Within PET-OMat-S+D3(BJ) (machine-learned potential), Na₂CaSe₂ (Ibam) is found to have a cell volume per atom of 28.8 Å³ per atom.
Sr₂ZrNbO₆ (I4/m) (-2.4% biaxial strain parallel to (100)) was studied in DFT-PBEsol, where its DOS near E_F (about ±0.2 eV) equals 0.232 states/eV per atom.